At the r²SCAN level, a sheet of PbSe shows an electron affinity of 3.0 eV.
At the GGA-PBEsol level, a (010) slab of SnGe$_{2}$Te$_{3}$ (space group Cm, #8) (8.5 Å film) shows an electron affinity of 4.0 eV.